DFT-r2SCAN gives the tetragonal Nb3Au2 (110) surface (space group #139) (9.5 Å thick) a surface energy of 1.80 J/m².